First-principles data

According to G0W0 with spin-orbit coupling, tetragonal Na6PbO5 [I4mm] has a theoretical band gap of 3.37 eV.
At the an optimally tuned hybrid with spin-orbit coupling level, orthorhombic HgZn2S3 [Cmc21] shows a theoretical band gap of 2.53 eV.